Computed values

- monoclinic C6Br4O6Ru2 (space group C2/m, No. 12), +3.6% shear strain between [100] and [010]: r2SCAN+rVV10 strain energy Es 0.420 meV/atom, τ 0.199 GPa
- hexagonal PtZrSi (space group P63mc, No. 186): SCAN mean density of states in a window of roughly ±0.2 eV centred on EF 0.224 states/eV per atom
- hexagonal In5AuY3 (space group P-62m, No. 189): r²SCAN incompressibility 70 GPa
- La3BiSe2 (space group P-3m1): PET-OMat-S (machine-learned potential) mean atomic volume 31.1 Å³ per atom